* BiSb2As5Te6 (space group Pm): SCAN+rVV10 (remark: doubtful: it relaxed to a cell whose proportions differ from the given one's by over 8%) mixing energy relative to Bi3As5Te6 and Sb3As5Te6 in the Pm structure 1.128 meV atom⁻¹